bare InSb(110), neutral P atom on Sb's site, 1.80 nm² cell by r²SCAN+rVV10 → average bond length between P in the outermost atomic layer and its host neighbors 2.55 Å, average bond distance ⟨r⟩ to the surrounding host atoms for P in the second atomic plane 2.60 Å, mean P–host bond length d_avg at a site in the third atomic layer 2.62 Å, d̄_P-host, fourth atomic layer 2.60 Å, d_avg of the P–host bonds with P in atomic layer 6 2.60 Å